Q: What does HSE06 give for a defect pair of barium substituting for hafnium and sulfur substituting for oxygen (Ba_Hf–S_O) in monoclinic HfO2 (charge -1, spin 1/2, on the O site with 3 Hf at a mean 2.08 Å, about C1 symmetry, nucleus: Ba with 6 O at 2.36 to 2.61 Å and 1 S at 2.97 Å, part of the defect, 2.97 Å from the atom with the most spin) (remark: this charge is never the stable one; the isotropic part lacks core polarization)?
A: The isotropic ¹³⁷Ba hyperfine coupling a is 54.1 MHz and the anisotropic ¹³⁷Ba hyperfine parameter b (A∥ = a + 2b) is 19.3 MHz.